Simulation summary

the reaction Ta((CH3)3CNH)(NH2)* → Ta((CH3)3CNH)(NH)* + H* on N-terminated ε-TaN(10-11) | rev-vdW-DF2 | N–H distance in the transition state, breaking bond: 1.42 angstrom | rigid-slab imaginary frequency at the first-order saddle point, given as a positive number: 1302 cm^-1 | net Bader charge of the adsorbate at the transition state: 0.14 e | zero-point energy contribution to the forward activation barrier: -0.22 eV